DFT results

At the DFT-r2SCAN level, ZrCr2 (space group Cmcm) shows an elastic constant (C44) of 40.5 GPa, an elastic constant (C55) of 54.6 GPa and an elastic constant (C66) of 34.6 GPa.

At the r²SCAN+rVV10 level, C11H9F2NO2 (space group P-1) shows an elastic constant (C11) of 16.7 GPa, an elastic constant (C12) of 9.8 GPa, an elastic constant (C13) of 9.8 GPa, an elastic constant (C22) of 17.5 GPa, an elastic constant (C23) of 9.5 GPa and an elastic constant (C33) of 38.2 GPa.